Calculated properties

ordered In₀.₅Al₀.₅N (P3m1, No. 156) was studied in HSE06@PBE, where its theoretical minimum direct band gap equals 2.052 eV. In the lab, In0.5Al0.5N (alloy, wurtzite, P63mc) shows an optical gap of 2.56 eV (film, sputtered on sapphire, degenerate n-type 10^20-10^21 cm-3, Burstein-Moss shifted).

Within PBEsol, a (11-20) film of NiAs (nickel arsenide) (about 7 Å thick, with Mn for the outermost Ni) is found to have a net magnetization of 0.70 μB per atom.

Within PBEsol, the (111) surface of W3Ag (Pm-3m) (4.6 Å film) is found to have a mean nearest-neighbor separation of 2.615 Å, a distance between the top and bottom atomic planes of the slab of 2.924 Å and a minimum atomic pair distance r_min of 2.537 Å.

Within PBE, In(Sn) (site 2 of 3) in ordered Sn₀.₅Ge₀.₅ (P3m1, No. 156) (1 in 12) is found to have a density of states within about 0.4 eV of the Fermi energy of 0.153 states/eV per atom.

Within PBEsol, the (112̄0) face of CuAlTe₂ (copper aluminum ditelluride) (R3̄m, No. 166) (7.9 Å film) is found to have a mean nearest-neighbor separation of 2.469 Å, a distance between the top and bottom atomic planes of the slab of 9.674 Å and a minimum atomic pair distance r_min of 2.409 Å.

Within PBEsol, the (0001) corundum-type indium oxide surface (R3̄c, No. 167) (4.8 Å film) is found to have an E_vac − E_VBM of 5.67 eV. Experimentally, In2O3 (Ia-3) has an ionisation energy of 8.15 eV.

Within MACE-MPA-0 (machine-learned potential), a neutral Rh vacancy in B2 ScRh (Pm-3m) (32-atom cell, Rh-rich) is found to have a formation energy E_f of 2.36 eV.

Within PBE+D3, ordered Ga₀.₂Al₀.₈As (Imm2, No. 44) is found to have a harmonic mean of the directional hole effective masses of 0.201 m_0.

Within PBE, ordered Cd₀.₂₅Hg₀.₅Zn₀.₂₅S (Cm, No. 8) is found to have a harmonic mean of the directional hole effective masses of 0.131 m_0, a G_H of 19.12 GPa and a VRH-averaged elastic modulus E of 51.39 GPa.

the (112̄0) Nb₄C₃ surface (R3m, No. 160) (4.7 Å film) was studied in PBEsol, where its surface energy per unit area equals 3.35 J/m².

Within r2SCAN, Zr₂TaC₂N (I4/mmm, No. 139) is found to have a density of states within about 0.2 eV of the Fermi energy of 0.269 states/eV per atom.

The (001) surface of HfZr2N3 (Immm) (4.9 Å film) was studied in PBE, where its surface energy per unit area equals 2.59 J/m².

Within PET-OMat-S (machine-learned potential), the (110) Mo₂Cr surface (I4/mmm, No. 139) (8.7 Å film) is found to have a surface energy per unit area of 2.76 J/m².

Within AM05, P(Si) in Si (silicon) (1.85% P) is found to have a theoretical widest DOS gap near the Fermi level E_F of 0.435 eV and a theoretical HOMO-LUMO gap of 0.000 eV. As measured, undoped Si (diamond structure, Fd-3m) has a band gap of 1.12 eV.

Within RPBE, the (010) ordered Sn₀.₅Si₀.₅O₂ surface (Cmmm, No. 65) (9.8 Å film) is found to have an E_vac − E_VBM of 6.84 eV.

Within LDA, a sheet of WCrO₆ (P4/n, No. 85) (2 layers) (remark: doubtful: the gap is so narrow that the bands may be crossed or inverted) is found to have a theoretical E_gap of 0.02 eV.

Within PBEsol, the (001) Hf₂ZrC₃ surface (Immm, No. 71) (14.7 Å film) is found to have a surface energy per unit area of 3.88 J/m².

Within GFN1-xTB (tight binding), ordered Ga₀.₅Al₀.₅As₀.₅P₀.₅ (Pm, No. 6) is found to have a V/N of 22.2 Å^3/atom.

Within r2SCAN+rVV10, ordered Cd₀.₄Hg₀.₂Zn₀.₄S (R3m, No. 160) (remark: doubtful: it includes the strain energy of another functional's geometry) is found to have an enthalpy of formation of -0.76 eV per atom.

ordered Mg₀.₅Zn₀.₅O (Cmmm, No. 65) was studied in SevenNet-l3i5+D3(BJ) (machine-learned potential), where its V/N equals 12.6 Å^3/atom.

Within r2SCAN, Ag(In)[0] in Ag₃In (P3̄m1, No. 164) (36-atom cell) is found to have a mean outward NN displacement Δr around the defect of -0.030 Å and a displacement d_max of the most displaced host atom of 0.049 Å.

Within SevenNet-l3i5 (machine-learned potential), Zr(Hf) in HfTi₂N₃ (P3̄m1, No. 164) (1 in 4) is found to have a substitution energy E_sub of 0.28 eV.

A sheet of Cu₄S₃O was studied in PBEsol, where its enthalpy of formation equals -0.01 eV per atom.

The (100) face of N-melilite (Y₂Si₃N₄O₃) (7.6 Å film) was studied in PBE, where its E_vac − E_VBM equals 4.35 eV.